Crystal  Space group  System  Method  Remark  Result  measured
MnGe₄SSe₄  #160  -  HSE  not the ground state  harmonic average of the effective mass of holes over crystal directions 0.479 m0; max. atomic spin moment ms 4.539 μB  -
Ba₃Sr₃As₂PBr₃  #8  -  GGA-PBEsol  -  volume 34.1 A^3/atom  -
SrCaLa₄In₂N₂  #139  -  DFT-LDA  doubtful: it includes the strain energy of another functional's geometry  formation energy from the elements -0.92 eV/atom  -
Sc₈Li₃Mg  #8  -  r²SCAN  doubtful: the cell and its end members may not have kept one structure  mixing energy relative to Sc₂Mg and Sc₂Li in the Cmcm structure 5.685 meV atom⁻¹  -
MgCdSSe  #25  biaxially strained by +1.6% in the (010) plane  TPSS  -  calculated Eg (direct) 1.854 eV  -
Ni₂AuCu₃  #123  -  EAM (force field)  doubtful: it relaxed to a cell whose proportions differ from the given one's by over 8%; without LO-TO splitting  top zone-centre optical mode 244 cm-1  -
stannite Cu₂HgSnSe₄  #121  uniaxial [110] strain of +0.5%  HSE  -  calculated Eg (direct) 0.308 eV  unstrained Cu2HgSnSe4 (stannite, I-42m): band gap = 0.17 eV (300 K, direct)
LiLaS2  R-3m  -  r²SCAN  -  calculated Eg (direct) 3.142 eV  -